Computed values

F₆GeTl₂ in No. 225, oxygen on the fluorine site, 1 in 24; r2SCAN; total magnetization of the cell 1 μB; largest local magnetic moment (spin contribution) 0.533 μB
Hf₃Si₈Ti₃W₂ in No. 6, nickel on the silicon site (site 8 of 8), 1 in 16; HSE06 (remark: doubtful: this method may have relaxed the cell to another structure than the given one); density of states within about 0.4 eV of the Fermi energy 0.316 states/eV per atom